DFT results

## Rh-Co-Ni-Al compound RhCo$_{2}$Ni$_{2}$Al$_{5}$ (space group P4/mmm, #123), (110)-oriented surface, 4.0 Å thin film
hybrid DFT (HSE06) results
remark: doubtful: it includes the strain energy of another functional's geometry
surface energy: 1.81 J/m²